Simulation summary

## Ta5Mo2(100) surface in I4/mmm, tetragonal, film 6.4 angstroms in thickness
r2SCAN results
surface energy γ: 3.2 J m⁻²

## Ta3Nb2W5 in P2/m, monoclinic, neutral vacant Nb site (Va_Nb), 40-atom host supercell
r2SCAN results
average outward displacement of the defect's nearest neighbors: -0.075 angstrom
largest displacement of a host atom: 0.120 angstrom

## SrCa2Ir in Cmcm, (001) surface, 13.8 Å film
r²SCAN+SOC results
electronic density of states near the Fermi level (within about 0.2 eV): 0.485 states/eV per atom

## Cu2PSe4(101) surface in I-42m, tetragonal, film 14.5 angstroms in thickness
r²SCAN+SOC results
E_vac − EF: 5.5 eV